First-principles data

## tetragonal zirconia-structured ZrO2 (101) with a Cu (111) overlayer
r²SCAN+rVV10 results
interlayer distance at the interface: 1.90 Å